crystal & system & method & remark & result \\
\hline
adsorbed Al(CH₃)ClI on Al/Sc-terminated Al₃Sc(111) & - & detailed balance with unit sticking on r2SCAN+rVV10//rev-vdW-DF2 & the same calculation in rev-vdW-DF2 missed its lab check on binding energies; some starts fell apart, so it may be short-lived & log10(k_d/s⁻¹) for desorption at 200 °C -4.8; log10(k_d/s⁻¹) for desorption at 300 °C -0.9; log10(k_d/s⁻¹) for desorption at 400 °C 1.7 \\
freestanding (011)-oriented monoclinic Hf₀.₅Zr₀.₅O₂ (P21/c) thin film with a thickness of 8 cation layers & ordering: alternating Hf/Zr planes, biaxial strain: -1.5%, adsorbates: none & r2SCAN+rVV10 & not checked against measurements & vertical distance from cation layer 7 to cation layer 8, counted from the face where the vacuum level is higher 1.424 angstrom \\